crystal & space group & method & result \\
\hline
CaCrIrGe$_{2}$ & #119 & PBEsol+DMFT & largest screened d-shell local moment in the paramagnetic phase 2.774 Bohr magnetons; largest equal-time local magnetic moment of any d shell 3.205 Bohr magnetons \\
CSe2 & Pa-3 & HSE06+D3 & computed smallest valence-to-conduction band gap at the same k-point 3.617 eV; direction-averaged hole mass m$_{h}$ (harmonic mean) 1.586 m₀; Hill shear modulus 1.54 GPa; Hill Young's modulus E$_{H}$ 3.94 GPa; elastic stiffness coefficient c$_{11}$ 4.32 GPa; elastic stiffness coefficient c$_{12}$ 2.31 GPa \\